First-principles data

With GGA-PBEsol, we obtain for TiRh2Sn intermetallic (I4/mmm, no. 139) a frequency of the lowest Γ-point optical mode (negative values denote imaginary frequencies) of 126.1 cm^-1, an ab-plane electron-phonon resistivity at room temperature of 111.5 micro-ohm cm, a phonon-limited resistivity along the c axis at room temperature of 19.12 micro-ohm cm, an electron-phonon coupling strength λ of 0.308 and an electronic MFP λ_e (T = 300 K) of 7.588 nm. With MACE-MPA-0 (machine-learned potential), we obtain for Rb3MoO3F3 (R3) a frequency of the lowest Γ-point optical mode (negative values denote imaginary frequencies) of 55.15 cm^-1. With LDA, we obtain for Cl (P21/c) a frequency of the lowest Γ-point optical mode (negative values denote imaginary frequencies) of 50.49 cm^-1. Calculations on Mg2CdZn3Se6 (P3m1) (on the lattice of Mg2CdZn3S6) with GGA-PBEsol yield a frequency of the lowest Γ-point optical mode (negative values denote imaginary frequencies) of -27.03 cm^-1, a relative permittivity ε_r (electronic contribution, averaged over directions) of 6.336, a direction-averaged n(0) of 2.517 and a refractive index difference n_e − n_o of 0.001. Calculations on Ta5NbC4 (tantalum niobium carbide) (P4/m, no. 83) (at 1.5 GPa) with r²SCAN yield a frequency of the lowest Γ-point optical mode (negative values denote imaginary frequencies) of 76.32 cm^-1. With HISS, we obtain for NaCl-type gallium monotelluride (+2.25% shear strain between [001] and [110]) a frequency of the lowest Γ-point optical mode (negative values denote imaginary frequencies) of 55.22 cm^-1. Calculations on NaTl3Br4 (sodium thallium bromide) (Cmmm, no. 65) with r²SCAN yield a frequency of the lowest Γ-point optical mode (negative values denote imaginary frequencies) of 21.93 cm^-1, a relative permittivity ε_r (electronic contribution, averaged over directions) of 4.128 and a direction-averaged n(0) of 2.032. Calculations on Mg3Sc2Ru intermetallic (P4/mmm, no. 123) with MACE-MPA-0 (machine-learned potential) yield a frequency of the lowest Γ-point optical mode (negative values denote imaginary frequencies) of 90.84 cm^-1. Calculations on Mg2PtZn intermetallic (P4/mmm, no. 123) with HSE yield a frequency of the lowest Γ-point optical mode (negative values denote imaginary frequencies) of 76.43 cm^-1. With GGA-PBEsol, we obtain for Na2LaO6I (R-3) (+1% biaxial strain in the (11-20) plane) a frequency of the lowest Γ-point optical mode (negative values denote imaginary frequencies) of 82.79 cm^-1, a relative permittivity ε_r (electronic contribution, averaged over directions) of 3.731 and a direction-averaged n(0) of 1.932. With HSE, we obtain for LuPb (Cmcm) a frequency of the lowest Γ-point optical mode (negative values denote imaginary frequencies) of 28.61 cm^-1. With GFN1-xTB (tight binding), we obtain for Al3In3NP5 (P3m1, no. 156) (at 1.5 GPa) a frequency of the lowest Γ-point optical mode (negative values denote imaginary frequencies) of 28.54 cm^-1.